[DFT-r2SCAN] IGZO in P2/m, substitutional Si impurity at the Ga site next to a substitutional Al impurity at the Ga site, Ga and Zn ordered in rows, charge +1, C1 but nearly Cs symmetry, local vibrational mode: the 6th highest of 6 (remark: may lie within the host's longitudinal optical band): KE(O)/KE(mode) for O at 1.80 Å from defect Al (higher ratio of 2 such atoms) = 0.29, fractional contribution of the defect's aluminum atom to the kinetic energy of the mode = 0.28, kinetic energy distribution (KED) fraction for the more weakly contributing of 2 O atoms located 1.80 Å from the defect Al = 0.19